[ZnBr₂(H₂O)₂] in aqueous solution, tetrahedral coordination, spin singlet | B3LYP-D4/C-PCM with 12 explicit outer waters (remark: a structure keeps a stray imaginary mode) | mean bond length from Zn to Br: 2.420 Å | mean bond length from Zn to water: 2.033 Å | number of hydrogen bonds donated to the outer waters: 4 | number of hydrogen bonds accepted from the outer waters: 3